Simulation summary

compound, symmetry, case, theory, maximum distance from Os to its first-shell neighbors [Å], strain component in the direction normal to (010) [%]
Os2Fe4GaSn, Amm2, -1.2% (010) biaxial strain, DFT (PBEsol), 2.796, 1.221